Calculated properties

## cubic Y2O3 (Ia-3), Ge on Y's site, charge 0, spin 1/2, on the Y site with 6 O at a mean 2.28 Å, about C3 symmetry, nucleus: Y with 6 O at 2.26 to 2.31 Å, 5.17 Å from the atom with the most spin, mean of 3 alike
DFT-HSE06 results
remark: this charge is never the stable one; the isotropic part lacks core polarization
principal ⁸⁹Y hyperfine value (smallest in size): -0.47 MHz
principal ⁸⁹Y hyperfine value (middle in size): -0.51 MHz
principal ⁸⁹Y hyperfine value (largest in size): -0.57 MHz